1. Zn$_3$STe$_2$ [#8], +3% biaxial strain in the (010) plane, other dimensions held: PBE calculated band gap 0.39 eV